With DFT-PBEsol, we obtain for a sheet of V2O2ClBr (+2.4% biaxial strain in its plane) (remark: doubtful) a WF of 5.16 eV.
With vdW-DF-cx, we obtain for BaO<sub>6</sub>SrZr<sub>2</sub> (space group Cmmm, No. 65) (remark: doubtful: it includes the strain energy of another functional's geometry) a formation energy of -3.60 eV/atom.
With PET-OMAD-S (machine-learned potential), we obtain for C<sub>2</sub>Ge<sub>2</sub>Si<sub>3</sub>Sn (space group Pm, No. 6) a formation energy of 0.19 eV/atom.
Calculations on a 2D sheet of HfSTe (+1% in-plane biaxial strain) with DFT (LDA) yield an electronic density of states near the Fermi level (within about 0.2 eV) of 0.237 states/eV per atom, an E<sub>strained</sub> − E<sub>unstrained</sub> of 0.737 meV per atom and a mean in-plane stress (σ<sub>xx</sub> + σ<sub>yy</sub>)/2 (negative in compression) of 0.618 N/m.
With DFT-PBE, we obtain for As<sub>4</sub>Ba<sub>3</sub>I<sub>4</sub>P<sub>2</sub> (space group P3m1, No. 156) a cell volume per atom of 39.4 Å³/atom.
Calculations on trigonal Te (space group P3221) (+1.6% uniaxial strain along [11-20]) with DFT-PBEsol yield an E<sub>strained</sub> − E<sub>unstrained</sub> of 0.583 meV per atom and a σ<sub>uniaxial</sub> (tensile > 0) of 0.464 GPa.
Calculations on ErSi2 (space group P6/mmm) (+2% uniaxial strain along [0001]) with DFT-PBEsol (remark: doubtful) yield an electronic density of states near the Fermi level (within about 0.2 eV) of 1.968 states/eV per atom, an average Fermi velocity of 0.975 10⁵ m/s and an E<sub>strained</sub> − E<sub>unstrained</sub> of -6.918 meV per atom.
Calculations on CaCdFP (space group P4/nmm, No. 129) with WC yield a calculated smallest valence-to-conduction band gap at the same k-point of 1.334 eV.
With PET-OMAD-S (machine-learned potential), we obtain for RhPt2Te6 (space group C2/m) a lowest q = 0 optical phonon frequency ν<sub>opt</sub> (minus sign if imaginary) of 49.95 1/cm.
With PET-MAD-S 1.6 (machine-learned potential), we obtain for GeHf<sub>2</sub>O<sub>8</sub>Ti (space group P2, No. 3) (uniaxially strained by +1.5% along [001], zero transverse strain) an E<sub>strained</sub> − E<sub>unstrained</sub> of 1.706 meV per atom and a σ<sub>uniaxial</sub> (tensile > 0) of 2.940 GPa.
Calculations on Ga3PAsSb (space group Cm) with DFT-PBEsol yield an a-axis lattice constant of 13.43 angstrom, a lattice parameter b of 4.056 angstrom, a unit-cell edge length c of 5.725 angstrom, a volumetric mass density of 5.140 g cm⁻³, a nearest-neighbor distance averaged over all atoms of 2.422 angstrom and a β (conventional cell) of 115.2 °.
With GW (G0W0@PBEsol), we obtain for As<sub>3</sub>B<sub>2</sub>Ga (space group Imm2, No. 44) a calculated energy gap of 1.11 eV.
Calculations on CdHg<sub>2</sub>S<sub>5</sub>Zn<sub>2</sub> (space group Imm2, No. 44) with MACE-MPA-0 (machine-learned potential) yield a cell volume per atom of 23.9 Å³/atom.
With HSE06@PBE, we obtain for AlAs<sub>6</sub>Ga<sub>6</sub>InP<sub>2</sub> (space group Cm, No. 8) a calculated smallest valence-to-conduction band gap at the same k-point of 1.500 eV.
Calculations on PbYGaO4 (space group I4mm) with DFT-PBEsol (remark: doubtful: it relaxed to a cell whose proportions differ from the given one's by over 8%) yield a formation energy of -2.24 eV/atom.
Calculations on MoN<sub>2</sub>W (space group C2/m, No. 12) (+1.6% [010] uniaxial strain) with DFT-PBEsol yield an electronic density of states near the Fermi level (within about 0.4 eV) of 0.445 states/eV per atom, an E<sub>strained</sub> − E<sub>unstrained</sub> of 3.985 meV per atom and a σ<sub>uniaxial</sub> (tensile > 0) of 8.168 GPa.